DFT results

crystal  symmetry  case  functional  computed minimum direct band gap [eV]  observed
BeCdZn2Te4  R3m  -  PBEsol+U  1.245  -
SrO  P63/mmc  on the lattice of BaO  r²SCAN  2.622  unstrained SrO (phase not stated): smallest direct gap 5.79 eV (2 K, at X)